Simulation summary

r2SCAN+rVV10 run on polar orthorhombic (Pca21) ZrO2 with Ca on 3.12% of the cation sites and compensating vacancies on 1.56% of the O sites, (001) film at -2% biaxial strain, one quasi-random Zr31CaO63 cell finished: Q_Bader(Ca), mean = 1.57 e, Q_Bader(Zr), mean = 2.68 e, Q_Bader(O), mean = -1.34 e